Simulation summary

Calculations on interstitial boron in triclinic Ge₄SeS₃ [No. 2] (alloy with an ordered atomic arrangement) with DD-RSH-CAM (remark: this charge state isn't settled) yield a shortest B–S bond length, q = +3 of 1.91 Å, a shortest B–S bond length, q = +1 of 1.90 Å, a shortest B–S bond length, q = -1 of 1.91 Å, a shortest B–S bond length, q = -2 of 1.80 Å and a shortest B–S bond length, q = -3 of 1.82 Å.